formula & symmetry & system & functional & result \\
\hline
Zr2Sn & #140 & - & v2-sregTM & DOS near EF (about ±0.2 eV) 0.467 states/eV per atom \\
Rb3As2 & #15 & - & PBEsol & DOS near EF (about ±0.2 eV) 1.065 states/eV per atom; Hill shear modulus 7.16 GPa; Young's modulus (Voigt–Reuss–Hill average) 18.65 GPa; Poisson's ratio (Voigt–Reuss–Hill average) 0.302; longitudinal wave velocity of the polycrystalline aggregate 2.582 km s⁻¹; polycrystalline transverse sound velocity 1.375 km s⁻¹ \\
Ni3Cu2Ga & #65 & - & BEEF-vdW & DOS near EF (about ±0.2 eV) 0.542 states/eV per atom \\
Ti5Ru4Al & #123 & (110) facet, 6.5 Å film & PBEsol & DOS near EF (about ±0.2 eV) 0.887 states/eV per atom \\
TaSn2S4Se2 & C2/m & sheet, 1 layer & rVV10 & DOS near EF (about ±0.2 eV) 0.245 states/eV per atom \\
Cr4Al & #87 & - & PBEsol & DOS near EF (about ±0.2 eV) 0.635 states/eV per atom; Hill shear modulus 127.3 GPa; Young's modulus (Voigt–Reuss–Hill average) 323.8 GPa; elastic tensor component C11 408.6 GPa; elastic tensor component C12 143.2 GPa; elastic tensor component C13 149.3 GPa \\
YPtPdIn & - & (110) film, about 12 Å thick, with Cd for the outermost In & HSE06 & DOS near EF (about ±0.2 eV) 0.434 states/eV per atom \\
PdCu2Sn2 & #187 & (11-20) facet, 6.6 Å film & SOGGA & DOS near EF (about ±0.2 eV) 0.474 states/eV per atom \\